First-principles data

* monoclinic ZrO2 (P21/c), Cl on O's site next to a vacancy of O, charge +2, spin 1/2, on the O site with 3 Zr at a mean 2.09 Å and the O site with 3 Zr at a mean 2.09 Å, about C1 symmetry, nucleus: Zr with 6 O at 2.03 to 2.28 Å, 3.48 Å from the atom with the most spin: r²SCAN on HSE06 geometries (remark: not checked against measurements) CQ(⁹¹Zr) -57.2 MHz